Rb2PtCl6 (No. 225), Li in an interstitial position / r2SCAN+rVV10 with HSE06 band edges (remark: further charges may be stable) / emission bandwidth at room temperature for hole capture by a center of charge 0: 0.52 eV